Relaxed structures from a DFT study of a vacancy of Te in CdTe (F-43m)

They can include metastable forms, forms that only their symmetry keeps from distorting, and reference structures, such as a clean host or a free molecule. Many lattices were held, and may come from another functional. Learned potentials proposed many of the starting structures, and made any amorphous part.

A supercell with the defect (108 Cd and 107 Te atoms), relaxed in r2SCAN:
215
Lattice="0 0 19.6721 0 19.6724 0 -19.6724 0 0" pbc="T T T"
Cd -16.383 3.275 0.001
Cd -0.028 6.54 0.001
Cd -16.389 9.812 0.007
Cd -9.839 9.837 0.002
Cd -3.288 9.837 0.001
Cd -19.642 13.083 0.002
Cd -13.113 13.099 0.003
Cd -16.359 16.373 0.021
Cd -9.816 16.36 0.034
Cd -3.382 3.228 0.053
Cd -2.965 16.047 0.346
Te -5.044 1.384 1.382
Te -8.132 18.066 1.539
Te -18.036 1.639 1.639
Te -11.464 1.628 1.63
Te -14.748 4.915 1.64
Te -8.179 4.884 1.621
Te -1.676 4.883 1.621
Te -18.05 8.181 1.638
Te -11.463 8.183 1.642
Te -4.92 8.191 1.636
Te -14.756 11.461 1.645
Te -8.199 11.479 1.641
Te -1.643 11.477 1.642
Te -18.03 14.748 1.645
Te -14.74 18.036 1.644
Te -11.494 14.744 1.65
Te -4.984 14.714 1.679
Te -1.611 18.071 1.67
Cd -6.517 3.123 3.123
Cd -3.382 0.055 3.227
Cd -9.786 19.64 3.215
Cd -16.383 0.002 3.274
Cd -13.099 3.267 3.266
Cd -0.024 3.275 3.274
Cd -16.396 6.55 3.276
Cd -9.812 6.53 3.265
Cd -3.298 6.531 3.278
Cd -13.105 9.823 3.281
Cd -6.563 9.831 3.269
Cd -0.01 9.826 3.284
Cd -16.389 13.102 3.291
Cd -9.847 13.113 3.281
Cd -3.291 13.086 3.307
Cd -19.641 16.392 3.311
Cd -13.113 16.391 3.294
Cd -6.624 16.454 3.274
Te -4.956 4.84 4.84
Te -14.747 1.639 4.916
Te -8.18 1.62 4.883
Te -1.676 1.621 4.883
Te -18.045 4.909 4.909
Te -11.467 4.911 4.911
Te -14.757 8.19 4.918
Te -8.191 8.185 4.913
Te -1.658 8.183 4.914
Te -18.043 11.468 4.925
Te -11.472 11.466 4.928
Te -4.931 11.459 4.935
Te -14.756 14.749 4.933
Te -8.199 14.753 4.915
Te -1.642 14.752 4.916
Te -18.017 18.04 4.934
Te -11.448 18.036 4.895
Te -4.919 18.029 4.91
Cd -0.028 0.002 6.539
Cd -16.396 3.276 6.549
Cd -9.812 3.265 6.529
Cd -3.298 3.279 6.531
Cd -6.541 6.52 6.519
Cd -13.092 19.665 6.538
Cd -6.562 19.665 6.55
Cd -13.106 6.552 6.551
Cd -0.007 6.553 6.552
Cd -16.393 9.832 6.561
Cd -9.821 9.83 6.564
Cd -3.284 9.822 6.571
Cd -13.105 13.112 6.57
Cd -6.563 13.125 6.563
Cd -0.009 13.11 6.568
Cd -16.389 16.386 6.582
Cd -9.839 16.392 6.556
Cd -3.288 16.393 6.556
Te -18.05 1.638 8.181
Te -11.464 1.641 8.182
Te -4.92 1.636 8.19
Te -14.758 4.918 8.19
Te -8.192 4.913 8.184
Te -1.658 4.914 8.183
Te -18.044 8.196 8.197
Te -11.474 8.197 8.197
Te -4.946 8.197 8.196
Te -14.758 11.475 8.203
Te -8.191 11.481 8.208
Te -1.658 11.48 8.211
Te -18.05 14.755 8.213
Te -11.463 14.752 8.21
Te -4.92 14.758 8.203
Te -14.732 18.033 8.197
Te -8.198 18.033 8.197
Te -1.647 18.033 8.196
Cd -16.389 0.007 9.811
Cd -9.839 0.002 9.836
Cd -3.288 0.002 9.836
Cd -13.105 3.282 9.823
Cd -6.563 3.27 9.829
Cd -0.01 3.284 9.825
Cd -16.393 6.562 9.831
Cd -9.821 6.564 9.829
Cd -3.284 6.573 9.821
Cd -13.106 9.842 9.842
Cd -0.007 9.841 9.84
Cd -16.396 13.118 9.844
Cd -6.562 16.402 9.843
Cd -6.541 9.875 9.874
Cd -9.812 13.129 9.864
Cd -3.298 13.115 9.862
Cd -13.092 16.4 9.854
Cd -0.028 16.393 9.853
Te -14.756 1.644 11.462
Te -8.199 1.641 11.478
Te -1.643 1.641 11.478
Te -18.043 4.925 11.469
Te -11.472 4.928 11.466
Te -4.931 4.935 11.459
Te -14.758 8.203 11.475
Te -8.191 8.209 11.48
Te -1.658 8.211 11.48
Te -18.045 11.484 11.485
Te -11.467 11.483 11.482
Te -14.747 14.754 11.478
Te -8.179 14.773 11.51
Te -1.676 14.773 11.51
Te -18.018 18.026 11.461
Te -11.448 18.029 11.498
Te -4.919 18.038 11.482
Te -4.955 11.554 11.553
Cd -19.644 0.001 13.084
Cd -13.113 0.003 13.099
Cd -16.389 3.291 13.102
Cd -9.847 3.281 13.112
Cd -3.292 3.308 13.085
Cd -13.105 6.571 13.112
Cd -6.563 6.564 13.123
Cd -0.01 6.568 13.109
Cd -16.396 9.844 13.118
Cd -9.812 9.865 13.128
Cd -3.298 9.863 13.114
Cd -13.098 13.127 13.127
Cd -0.024 13.12 13.119
Cd -16.383 16.392 13.119
Cd -6.625 19.613 13.118
Cd -3.382 16.34 13.166
Cd -9.788 16.424 13.176
Cd -6.516 13.272 13.271
Te -18.03 1.644 14.749
Te -11.493 1.649 14.744
Te -4.985 1.68 14.714
Te -14.756 4.932 14.749
Te -1.614 17.995 14.727
Te -8.199 4.916 14.752
Te -1.643 4.916 14.752
Te -18.05 8.212 14.756
Te -11.464 8.211 14.752
Te -4.92 8.203 14.757
Te -14.747 11.478 14.754
Te -8.179 11.51 14.773
Te -1.676 11.51 14.773
Te -18.036 14.754 14.755
Te -11.464 14.764 14.765
Te -14.74 18.029 14.75
Te -8.133 18 14.852
Te -5.045 15.013 15.011
Cd -2.975 0.34 16.053
Cd -3.383 13.168 16.338
Cd -16.359 0.021 16.372
Cd -9.813 0.034 16.36
Cd -19.644 3.309 16.392
Cd -13.113 3.295 16.391
Cd -16.389 6.582 16.387
Cd -9.839 6.558 16.391
Cd -3.288 6.558 16.392
Cd -6.562 9.844 16.401
Cd -13.092 9.856 16.401
Cd -0.028 9.854 16.392
Cd -16.383 13.119 16.392
Cd -9.786 13.178 16.425
Cd -19.62 16.418 16.418
Cd -13.087 16.412 16.412
Cd -6.625 3.276 16.453
Cd -6.337 17.039 17.034
Te -14.74 1.643 18.036
Te -18.018 4.933 18.04
Te -11.449 4.896 18.036
Te -4.919 4.911 18.028
Te -14.732 8.197 18.033
Te -8.198 8.197 18.033
Te -1.647 8.197 18.033
Te -18.017 11.46 18.026
Te -11.448 11.499 18.03
Te -4.918 11.483 18.037
Te -1.611 14.724 17.995
Te -14.74 14.75 18.03
Te -8.132 14.855 18.001
Te -17.974 18.033 18.033
Te -11.436 18.033 18.033
Te -8.133 1.543 18.066
Te -1.614 1.667 18.071
Cd -6.333 19.037 19.031
Cd -9.788 3.218 19.642
Cd -6.624 13.119 19.611
Cd -19.62 19.648 19.647
Cd -13.093 6.539 19.665
Cd -6.562 6.551 19.664
Cd -13.087 19.654 19.653
